Computed values

PBE gives VO in I4/mmm, No. 139 (at p = 8 GPa) a (V − V_0)/V_0 of -3.977 %. PBE gives NaLiSO in P3m1 (at 20 GPa) a (V − V_0)/V_0 of -29.00 %. PBEsol gives Pd2RuNiGe2 in P-6m2 (at 5 GPa) a (V − V_0)/V_0 of -2.324 %. PBE gives alpha-Si3N4 (at p = 1.5 GPa) a (V − V_0)/V_0 of -0.672 %. PBE predicts that Ni2LuB2C in I4/mmm, No. 139 (at p = 6 GPa) has a (V − V_0)/V_0 of -2.917 %. PBEsol predicts that WSnLi2O6 in P4/m, No. 83 (at p = 5 GPa) has a (V − V_0)/V_0 of -3.097 %. PBEsol predicts that Al2YLaO6 in I-42m, No. 121 (at p = 4.5 GPa) has a (V − V_0)/V_0 of -2.073 %. r2SCAN gives GaAgRe2 in P4/mmm, No. 123 (at p = 4 GPa) a (V − V_0)/V_0 of -1.757 %. PBEsol predicts that Al2Nb in I4/mmm, No. 139 (at p = 3 GPa) has a (V − V_0)/V_0 of -2.184 %. PBE predicts that TaNbC2 in P-6 (at 2.5 GPa) has a (V − V_0)/V_0 of -1.050 %. rev-vdW-DF2 gives PbGe5C2 in P3m1, No. 156 (at p = 1 GPa) a (V − V_0)/V_0 of -1.377 %. PBE gives NbBiO4 in I-4m2, No. 119 (at p = 5 GPa) a (V − V_0)/V_0 of -3.262 %. PBEsol gives Al8Mn4Lu in I4/mmm, No. 139 (at p = 2 GPa) a (V − V_0)/V_0 of -1.318 %. PBEsol gives ZrNbGe2O8 in P-4m2, No. 115 (at p = 6 GPa) a (V − V_0)/V_0 of -3.469 %. PBEsol predicts that Pb2SSe in R-3m, No. 166 (at p = 2 GPa) has a (V − V_0)/V_0 of -3.217 %. PBEsol gives ScInO3 in R3c, No. 161 (at p = 20 GPa) a (V − V_0)/V_0 of -9.226 %. PBE predicts that Cd4SeTe3 in R3m, No. 160 (at p = 2 GPa) has a (V − V_0)/V_0 of -4.710 %. PBEsol predicts that Li4NbO4 in I4/m (at 4 GPa) has a (V − V_0)/V_0 of -4.490 %. PBEsol predicts that Hg3PbSeTe3 in P4/mmm, No. 123 (at p = 3 GPa) has a (V − V_0)/V_0 of -4.772 %. PBEsol gives MoFeBa2Se6 in I4/m, No. 87 (at p = 3 GPa) (remark: doubtful) a (V − V_0)/V_0 of -5.016 %. r2SCAN gives NiPt2CoSi2 in R3m, No. 160 (at p = 20 GPa) a (V − V_0)/V_0 of -8.104 %. r2SCAN predicts that SnCu2Ag in R3m, No. 160 (at p = 8 GPa) has a (V − V_0)/V_0 of -6.030 %. PBEsol predicts that hexagonal WO3 in P6/mmm, No. 191 (at p = 10 GPa) has a (V − V_0)/V_0 of -4.875 %. PBEsol gives CrTiN2 in R-3m, No. 166 (at p = 6 GPa) a (V − V_0)/V_0 of -1.953 %. PBEsol predicts that Nb2LiNaO6 in R3, No. 146 (at p = 1.5 GPa) has a (V − V_0)/V_0 of -1.353 %. rev-vdW-DF2 predicts that InLiO2 in P4/mmm, No. 123 (at p = 15 GPa) has a (V − V_0)/V_0 of -8.646 %. r2SCAN gives WTiGe in P-62m, No. 189 (at p = 6 GPa) a (V − V_0)/V_0 of -2.871 %. PBE gives hexagonal NiMg2 (at p = 5 GPa) a (V − V_0)/V_0 of -6.412 %. PBE predicts that VTaSe5 in I4mm, No. 107 (at p = 1 GPa) has a (V − V_0)/V_0 of -2.925 %. PBEsol predicts that SnSrLi2S4 in I-42m, No. 121 (at p = 1 GPa) has a (V − V_0)/V_0 of -2.320 %. PBE gives NiRhCo2P2 in P-62m, No. 189 (at p = 5 GPa) a (V − V_0)/V_0 of -2.395 %. PBE predicts that InPS4 in I-4, No. 82 (at p = 1 GPa) has a (V − V_0)/V_0 of -5.184 %.